Computed values

Q: What does rev-vdW-DF2 give for CdI2-type ferrous bromide?
A: The average DOS within approximately ±0.2 eV of the Fermi level is 0.953 states/eV per atom, the average Fermi velocity is 1.209 10⁵ m/s, the spin polarization ratio near the Fermi energy is -100 % and the largest on-site spin moment is 3.452 μ_B.
Experimentally, it has an ordered moment of 4.4 μB (CdI2 type, for Fe, extrapolated to 0 K).

Task: estimate the PBEsol result for cubic VNiSi [F-43m, #216].
Answer: average DOS within approximately ±0.2 eV of the Fermi level 1.324 states/eV per atom, average Fermi velocity 1.450 10⁵ m/s, spin polarization ratio near the Fermi energy 77.56 % and largest on-site spin moment 0.741 μ_B

Q: What does LDA give for the (100) surface of orthorhombic Ni3Sn [Pmmn, #59] (film 4.2 angstroms in thickness)?
A: The average DOS within approximately ±0.2 eV of the Fermi level is 1.480 states/eV per atom.

Q: What does PBE give for the (11-20) surface of AlB2-type ScB2 [P6/mmm] (7.8 Å film) (remark: doubtful)?
A: The average DOS within approximately ±0.2 eV of the Fermi level is 0.356 states/eV per atom.

Q: What does r2SCAN give for the (11-20) surface of rhombohedral In2Au3Sb5 [R3m, #160] (film 6.7 angstroms in thickness) (remark: doubtful)?
A: The average DOS within approximately ±0.2 eV of the Fermi level is 0.245 states/eV per atom.

Task: estimate the r²SCAN+SOC result for the (100) surface of monoclinic Ru5Rh2 [C2/m, #12] (film 4.4 angstroms in thickness).
Answer: average DOS within approximately ±0.2 eV of the Fermi level 1.482 states/eV per atom

Q: What does LDA give for a 2D sheet of monoclinic Hf2ZrS5Te [Cm, #8] (1L)?
A: The average DOS within approximately ±0.2 eV of the Fermi level is 0.122 states/eV per atom.

Q: What does PBEsol+D3(BJ) give for the (001) surface of FeSi-type AuBe (film 11.6 angstroms in thickness)?
A: The average DOS within approximately ±0.2 eV of the Fermi level is 0.197 states/eV per atom.

Q: What does r2SCAN give for the (001) surface of monoclinic CoNiAl2 [P2_1, #4] (film 13.7 angstroms in thickness)?
A: The average DOS within approximately ±0.2 eV of the Fermi level is 0.637 states/eV per atom.

Q: What does r2SCAN give for the (100) surface of orthorhombic ordered TiSi0.5Ge0.5 [Pmn2_1, #31] (film 9.2 angstroms in thickness)?
A: The average DOS within approximately ±0.2 eV of the Fermi level is 0.487 states/eV per atom.

Task: estimate the PBEsol result for the (100) surface of tetragonal GdCuAl3 [I4mm, #107] (film 6.2 angstroms in thickness).
Answer: average DOS within approximately ±0.2 eV of the Fermi level 0.781 states/eV per atom, spin polarization ratio near the Fermi energy -2.23 % and largest on-site spin moment 6.839 μ_B

Task: estimate the PBEsol result for the (110) surface of orthorhombic selenium (Se) [Pbam, #55] (film 7.2 angstroms in thickness) (remark: doubtful).
Answer: average DOS within approximately ±0.2 eV of the Fermi level 0.445 states/eV per atom

Task: estimate the PBE result for the (001) surface of rock salt yttrium bismuthide [Fm-3m, #225] (film 15.8 angstroms in thickness).
Answer: average DOS within approximately ±0.2 eV of the Fermi level 0.130 states/eV per atom

Task: estimate the PBEsol result for CsCl-type CoGa.
Answer: average DOS within approximately ±0.2 eV of the Fermi level 0.645 states/eV per atom and average Fermi velocity 2.635 10⁵ m/s

Task: estimate the r2SCAN result for the (001) surface of vaesite (nickel disulfide) (film 8.3 angstroms in thickness).
Answer: average DOS within approximately ±0.2 eV of the Fermi level 0.615 states/eV per atom

Task: estimate the r2SCAN result for the (110) surface of body-centered cubic molybdenum (film 17.9 angstroms in thickness).
Answer: average DOS within approximately ±0.2 eV of the Fermi level 0.702 states/eV per atom

Task: estimate the PBEsol result for the (110) surface of B2 MgAg [Pm-3m, #221] (film 9.3 angstroms in thickness).
Answer: average DOS within approximately ±0.2 eV of the Fermi level 0.319 states/eV per atom

Q: What does MS2 give for the (10-10) surface of trigonal disilver fluoride (Ag2F) [P-3m1, #164] (film 12.5 angstroms in thickness)?
A: The average DOS within approximately ±0.2 eV of the Fermi level is 0.106 states/eV per atom.

Task: estimate the PBE result for the (010) surface of orthorhombic TiMo2 [Fmmm, #69] (film 6.9 angstroms in thickness).
Answer: average DOS within approximately ±0.2 eV of the Fermi level 1.335 states/eV per atom

Q: What does r2SCAN give for the (110) surface of tetragonal TiNbRu2 [P4/mmm, #123] (film 6.6 angstroms in thickness)?
A: The average DOS within approximately ±0.2 eV of the Fermi level is 0.678 states/eV per atom.

Task: estimate the PBEsol result for the (100) surface of tetragonal CeFeCoGe2 [I-4m2, #119] (film 6.0 angstroms in thickness) (remark: doubtful).
Answer: average DOS within approximately ±0.2 eV of the Fermi level 1.484 states/eV per atom

Q: What does r²SCAN+SOC give for the (100) surface of tetragonal TiRuO4 [P-42_1m, #113] (film 4.7 angstroms in thickness)?
A: The average DOS within approximately ±0.2 eV of the Fermi level is 0.919 states/eV per atom.

Task: estimate the PBE result for the (100) surface of PtPdSi2 [Pmn21] (7.1 Å film).
Answer: average DOS within approximately ±0.2 eV of the Fermi level 0.383 states/eV per atom

Task: estimate the PBEsol result for the (001) surface of Al [Fm-3m] (16.1 Å film) (remark: doubtful).
Answer: average DOS within approximately ±0.2 eV of the Fermi level 0.483 states/eV per atom

Task: estimate the PBE result for the (100) surface of RuNbO4 [Cmmm] (6.5 Å film).
Answer: average DOS within approximately ±0.2 eV of the Fermi level 0.827 states/eV per atom

Task: estimate the PBE result for the (010) surface of orthorhombic TiTaWMo [Cmm2, #35] (film 9.1 angstroms in thickness).
Answer: average DOS within approximately ±0.2 eV of the Fermi level 1.130 states/eV per atom

Task: estimate the PBEsol result for orthorhombic TiCoNi2Al2 [Amm2, #38].
Answer: average DOS within approximately ±0.2 eV of the Fermi level 0.645 states/eV per atom

Task: estimate the PBE result for the (11-20) surface of WC-type vanadium mononitride [P-6m2, #187] (film 5.5 angstroms in thickness).
Answer: average DOS within approximately ±0.2 eV of the Fermi level 0.810 states/eV per atom

Q: What does PBEsol give for D0a Cu3Al?
A: The average DOS within approximately ±0.2 eV of the Fermi level is 0.325 states/eV per atom.

Task: estimate the PBE result for a film, in (001) orientation, of CuAl4 (parent-cubic {311} orientation, with a thickness of about 12 Å).
Answer: average DOS within approximately ±0.2 eV of the Fermi level 0.402 states/eV per atom

Task: estimate the PBEsol result for hexagonal niobium diselenide (NbSe2) [P6_3/mmc, #194].
Answer: average DOS within approximately ±0.2 eV of the Fermi level 0.915 states/eV per atom

Q: What does PBE give for a film, in (111) orientation, of YIn3 (thickness ≈ 11 Å) (remark: doubtful)?
A: The average DOS within approximately ±0.2 eV of the Fermi level is 0.523 states/eV per atom.